Simulation summary

Q: What does r2SCAN+rVV10 give for the (100) surface of ordered CdTe$_{0.75}$Se$_{0.25}$ (space group Pmm2)?
A: The surface energy γ is 0.39 J/m².